Calculated properties

Compound & Symmetry & Case & Method & Remark & Result \\
\hline
Hf$_2$AgGa & Fm$\bar{3}$m & - & PET-MAD-S 1.6 (machine-learned potential) & without LO-TO splitting & top optical phonon 166 cm-1 \\
Cu2SiS3 & Imm2 & - & HSE06 & - & lowest optical phonon at the zone centre (negative if imaginary) 72.65 cm⁻¹ \\
ordered Ga$_{0.2}$Al$_{0.8}$N & I4/m & - & r2SCAN & - & mean electron mass 0.47 m_e \\
TaV$_2$MoP$_4$ & Pmm2 & - & PET-OMat-S (machine-learned potential) & - & lowest optical phonon at the zone centre (negative if imaginary) 83.43 cm⁻¹ \\
ordered GaAs$_{0.5}$P$_{0.5}$ & P$\bar{4}$m2 & superlattice with 2/2 periodicity & PBEsol & - & volume 21.3 Å³/atom \\
BaCu$_3$Si & R3m & - & BEEF-vdW & - & density of states within about 0.2 eV of the Fermi level 0.329 states/eV per atom \\
ZrCuAl2 & P4/mmm & - & r2SCAN & - & lowest optical phonon at the zone centre (negative if imaginary) 112.3 cm⁻¹ \\
Cs$_3$Ag$_2$Cl$_2$Br$_3$ & I4/mmm & - & r²SCAN+D4 & - & energy of formation -1.57 eV/atom \\